First-principles data

DFT (PBEsol) gives orthorhombic O2Ti [Pca2_1] (at a pressure of 7.5 GPa) an enthalpy relative to the P21/c structure of 35.97 meV/atom.